formula & system & functional & remark & average length of the stretching bonds [Å] \\
\hline
NH2-functionalized (101) face of α-cristobalite SiO2 (4.9 groups/nm²) & band of the antisymmetric C-H stretch of CH3 bonded to N (the lower in wavenumber of 2 such; 3 modes per cell) at the reacting site after the step N-H* + Hf(NEtMe)4 → N-Hf(NEtMe)3* + HNEtMe, supercell cross-section 1.6 nm² & rev-vdW-DF2 & one of several forms of this termination; the product may have lower forms & 1.111 \\
Cl-covered Si(001)-2×1 & band of the Ge-Si stretch of Si bonded to three Cl and Ge (mixed with the skeletal bend at Si bonded to three Cl and Ge; symmetric Si-Cl stretch of Cl bonded to Si; one mode per cell) at the reacting site after the step SiCl2(g) + Cl* → SiCl3* (at a surface Ge atom next to Ge), 2.4 nm² cell & rev-vdW-DF2 & the product may have lower forms & 2.403 \\